DFT results

Formula; Symmetry; System; Theory; Remark; Result
LiIO₃ (lithium iodate); #173; +1.6% isotropic strain within the (0001) plane; r²SCAN; -; calculated lowest direct bandgap 4.466 eV
Sc4PS3; Pm-3m; -; GGA-PBEsol; -; calculated E_gap 0.00 eV
TaVMoP3; Cm; -; PET-MAD-S 1.6 (machine-learned potential); -; "Voigt–Reuss–Hill shear modulus 125.3 GPa; Hill-averaged Young's modulus 306.8 GPa; Poisson's ratio from the Hill-averaged bulk and shear moduli 0.224; longitudinal wave velocity of the polycrystalline aggregate 6.623 km/s; isotropic aggregate V_S 3.949 km/s; Θ_D (elastic) 533.8 K"
Ti3CoIr2Al6; Cmmm; -; HSE; -; DOS near E_F (about ±0.4 eV) 0.429 states/eV per atom
potassium copper bismuth chloride (KCu₂BiCl₆); #148; -; PET-OMAD-S (machine-learned potential); -; bulk modulus 17 GPa
cadmium magnesium zinc telluride (Cd₂Mg₃ZnTe₆); #1; -; r²SCAN; without LO-TO splitting; maximum zone-center phonon frequency (no LO-TO splitting) 262 1/cm
gallium aluminum nitride (GaAl₂N₃); #156; -; MACE-MPA-0 (machine-learned potential); -; V/N 11.0 A^3/atom
cesium bismuth oxide (Cs₂Bi₂O₅); #1; -0.75% axial strain in the [100] direction; GW (G0W0@PBEsol); -; calculated lowest direct bandgap 2.756 eV
Mg₂Zn₂STe₂Se; #6; -; GGA-PBEsol; doubtful; total (electronic + ionic) dielectric constant 9.6
SnSi₅C₆; #21; -; PET-OMAD-S (machine-learned potential); -; E_f -0.04 eV atom⁻¹
lanthanum titanium tantalum oxide (LaTiTaO₆); #163; -0.5% isotropic strain within the (0001) plane; DD-PBE0; -; calculated E_gap 5.71 eV
Rb-Cu-Bi compound Rb₂CuBi; #63; -; HSE; -; lowest optical phonon frequency at Γ (imaginary shown as negative) 34.54 1/cm
BiSbSe3; P21/m; -; HSE; -; calculated E_gap 0.97 eV
GeHf₂Te₃; #164; -; optB88-vdW; without LO-TO splitting; maximum zone-center phonon frequency (no LO-TO splitting) 169 1/cm
BaHg; Pm-3m; -; GGA-PBEsol; -; "DOS near E_F (about ±0.2 eV) 0.682 states/eV per atom; average v_F 6.854 10⁵ m/s; Voigt–Reuss–Hill shear modulus 16.92 GPa; Hill-averaged Young's modulus 42.58 GPa; C11 47.99 GPa; C12 20.07 GPa"
Mo-Ru compound MoRu; #221; -; PBEsol+SOC; doubtful; "DOS near E_F (about ±0.2 eV) 1.948 states/eV per atom; largest single-site spin moment (m_max) 0.292 μB"